DFT results

At the MACE-MPA-0 (machine-learned potential) level, Ga$_{2}$AlP$_{3}$ (C222$_{1}$) shows a volume per atom of 20.9 A^3/atom.
According to PET-OMat-S (machine-learned potential), Cu$_{3}$Ag$_{3}$Sn$_{2}$ (P4mm) (at 5 gigapascals) has a volume per atom of 16.3 A^3/atom.